- MgRu$_3$Sb$_3$ in #6: r²SCAN+rVV10 formation enthalpy -0.09 eV atom⁻¹
- N$_6$ScTa$_3$ in #26: r²SCAN formation enthalpy -1.30 eV atom⁻¹
- In$_2$S$_5$Si in #5, non-spin-polarized: r²SCAN+rVV10 formation enthalpy -0.70 eV atom⁻¹
- Al$_2$N$_3$Zr in #156: r²SCAN formation enthalpy -1.71 eV atom⁻¹
- Mn$_3$P$_3$Sc in #8: r²SCAN+rVV10 formation enthalpy -0.86 eV atom⁻¹
- NaSbBrF3 in R32: r²SCAN formation enthalpy -2.22 eV atom⁻¹
- AsO$_3$Ti in #15: r²SCAN+U+rVV10 formation enthalpy -2.23 eV atom⁻¹
- Rh2Sn6Ge in Pcca: r²SCAN formation enthalpy -0.20 eV atom⁻¹
- Y3CuAs2O2 in P63mc: r²SCAN+rVV10 formation enthalpy -2.34 eV atom⁻¹
- RuSF2 in P21/c: r²SCAN+rVV10 formation enthalpy -1.35 eV atom⁻¹
- BCrMo$_2$O$_6$ in #62: r²SCAN+U formation enthalpy -2.18 eV atom⁻¹
- FeO$_6$Sc$_3$ in #15: r²SCAN+U formation enthalpy -3.36 eV atom⁻¹